{"compound": "Fe3PdSb4", "space_group": "P6_3/mmc", "system": "double counting: fixed, bands: r2scan, kelvin: 600", "method": "r2SCAN+DMFT at 600 K with a fixed double counting, paramagnetic", "paramagnetic DMFT band gap [eV]": 0.0, "largest dynamically screened local magnetic moment along a single axis in the paramagnetic phase (DMFT) [Bohr magnetons]": 1.15, "max. local √⟨m_z²⟩ (DMFT) [Bohr magnetons]": 2.02}